| Formula | Symmetry | Case | Method | Remark | Result |
|---|---|---|---|---|---|
| AgMg₃Nb₆ | #38 | - | LDA | doubtful: it includes the strain energy of another functional's geometry | heat of formation 0.1 eV atom⁻¹ |
| Ca2ScSbO6 | Fm-3m | - | G0W0+BSE | - | n at 589 nm including e–h interaction 1.977 |
| MgNiAs | #216 | - | mBEEF | - | average DOS within approximately ±0.2 eV of the Fermi level 0.501 states/eV per atom; average vF 6.045 10⁵ m/s |
| N | Immm | at 3 GPa | r2SCAN+D3(BJ) | doubtful: two programs disagree under rev-vdW-DF2 | electron effective mass m* 1.44 m₀ |
| AlYGeO₅ | #55 | - | HSE | - | calculated band gap 5.9 eV |
| rock-salt CoO | #225 | +1.6% biaxial strain in the (110) plane, other dimensions held | GGA-PBEsol | not the ground state | magnetic moment per atom 1.4 μ_B/atom |
| LaYAl2 | Fm-3m | - | PET-OMat-S (machine-learned potential) | without LO-TO splitting | highest optical phonon frequency at Γ 232 cm-1 |
| OsRbCsO₄ | #5 | - | r²SCAN | - | energy measured from that of the I4̄ ordering with an unlike-pair fraction of 100% -0.313 meV per atom |
| InAl₄P₂Sb₃ | #44 | - | HSE | - | lattice constant a 4.198 Å; b-axis lattice constant 21.11 Å; c 5.971 Å; mass density 4.079 g/cm³; average nearest-neighbor distance ⟨dNN⟩ 2.489 Å; shortest Al–X distance (X in the first shell) 2.373 Å |
| HgCdBeSe₃ | #156 | -0.5% biaxial strain in the (0001) plane | HSE | - | lattice constant a 4.089 Å; c 10.30 Å; mass density 6.222 g/cm³; average nearest-neighbor distance ⟨dNN⟩ 2.438 Å; shortest Se–X distance (X in the first shell) 2.184 Å; longest Se bond length in the first coordination shell 2.633 Å |
| CoRbO₂ | #194 | - | r²SCAN | - | volume per atom 12 A^3/atom |
| LaPdZn | Pnma | -1% uniaxial strain along [001] | r²SCAN | - | longest Zn bond length in the first coordination shell 2.751 Å; mean ε_trans 0.434 % |
| NiIr2Se4 | C2/m | -1.6% uniaxial strain along [001] | GGA-PBEsol | - | volume per atom 18 A^3/atom |
| HfTi₂CrN₄ | #160 | - | GGA-PBEsol | - | lattice constant a 3.043 Å; c 28.75 Å; mass density 8.259 g/cm³; average nearest-neighbor distance ⟨dNN⟩ 2.109 Å; shortest Ti–X distance (X in the first shell) 2.117 Å; longest Ti bond length in the first coordination shell 2.139 Å |
| SnVHfS₆ | #156 | spins ferromagnetic | LDA | - | magnetic moment per atom 0.1 μ_B/atom |
| TiCaAs₂O₈ | #147 | - | HSE | - | calculated band gap 3.8 eV |